DFT results

Task: estimate the G0W0 from r²SCAN (with r²SCAN's spin-orbit coupling added) result for CaSiAs2 in No. 122.
Answer: theoretical least direct gap by G0W0 with spin-orbit coupling 2.33 eV and theoretical excess of the least direct gap over the band gap by G0W0 with spin-orbit coupling 0.47 eV

Task: estimate the G0W0 from r²SCAN (with r²SCAN's spin-orbit coupling added) result for SnPb3AuKRbCs in No. 7.
Answer: theoretical least direct gap by G0W0 with spin-orbit coupling 1.11 eV and theoretical excess of the least direct gap over the band gap by G0W0 with spin-orbit coupling 0.06 eV

Q: What does G0W0 from r²SCAN (with r²SCAN's spin-orbit coupling added) give for ZrSe2S in No. 11?
A: The theoretical least direct gap by G0W0 with spin-orbit coupling is 1.54 eV and the theoretical excess of the least direct gap over the band gap by G0W0 with spin-orbit coupling is 0.07 eV.

Task: estimate the G0W0 from r²SCAN (with r²SCAN's spin-orbit coupling added) result for In2TeSe2 in I41md.
Answer: theoretical least direct gap by G0W0 with spin-orbit coupling 2.48 eV and theoretical excess of the least direct gap over the band gap by G0W0 with spin-orbit coupling 0.00 eV

Q: What does G0W0 from r²SCAN (with r²SCAN's spin-orbit coupling added) give for Sn4Se7 in No. 5?
A: The theoretical least direct gap by G0W0 with spin-orbit coupling is 1.18 eV and the theoretical excess of the least direct gap over the band gap by G0W0 with spin-orbit coupling is 0.20 eV.

Task: estimate the G0W0 from r²SCAN (with r²SCAN's spin-orbit coupling added) result for Ge2SeS in No. 11.
Answer: theoretical least direct gap by G0W0 with spin-orbit coupling 1.71 eV and theoretical excess of the least direct gap over the band gap by G0W0 with spin-orbit coupling 0.00 eV

Task: estimate the G0W0 from r²SCAN (with r²SCAN's spin-orbit coupling added) result for Cd3SeS2 in P-3m1.
Answer: theoretical least direct gap by G0W0 with spin-orbit coupling 1.54 eV and theoretical excess of the least direct gap over the band gap by G0W0 with spin-orbit coupling 0.78 eV

Q: What does G0W0 from r²SCAN (with r²SCAN's spin-orbit coupling added) give for SbI5Cl4 in No. 1?
A: The theoretical least direct gap by G0W0 with spin-orbit coupling is 2.31 eV and the theoretical excess of the least direct gap over the band gap by G0W0 with spin-orbit coupling is 0.06 eV.